Calculated properties

Ti2VSi2 (P4/mbm), -0.5% uniaxial strain along [110] by DFT-HSE06 => computed band gap 0.00 eV
titanite-type AlCaO5Ta by r2SCAN+D3(BJ) => computed band gap 4.49 eV
AcBrS (P4/nmm, #129), +2.4% strain along the [001] axis, no transverse cell relaxation by r2SCANh => computed band gap 4.19 eV
Al4S4SeTe (Cm, #8), -1.5% (100) biaxial strain by HSEsol => computed band gap 1.39 eV
Cs2KZrOH5 (I4mm) by GW (G0W0@HSE06) => computed band gap 4.69 eV
scandium aluminum fluoride Sc2AlF9 (P-3m1, #164) by GW (G0W0@HSE06) => computed band gap 12.08 eV
CaO5Si2 (C2/c, #15), using the CaGe2O5 cell parameters by r2SCAN+D3(BJ)-ATM => computed band gap 4.53 eV
barium strontium zinc germanide BaSrZnGe (R3m, #160) by DFT (LDA) => computed band gap 0.00 eV
Zn2CdAl2 (I4/mmm), on the lattice of Zn2InAl2 by HISS => computed band gap 0.00 eV
molybdenum iridium germanide MoIrGe (F-43m, #216), using the TiIrGe cell parameters by DFT-HSE06 => computed band gap 0.00 eV
AsNb3Si5 (C2, #5) by DFT-HSE06 => computed band gap 0.00 eV
bismuth copper oxide BiCuO2 (P6_3/mmc, #194) by LDA+U => computed band gap 0.61 eV
fcc Ag by HSE12s => computed band gap 0.00 eV [measured: band gap = 0 eV (a metal, no gap)]
SSe3Sr4 (P4/mmm, #123) by evGW0@PBEsol => computed band gap 3.83 eV
barium antimonide BaSb (C2/m, #12) by sX-LDA => computed band gap 0.00 eV
tin mercury selenide SnHg4Se5 (I-4, #82), using the SnCd4Se5 cell parameters by DFT-HSE06 => computed band gap 1.12 eV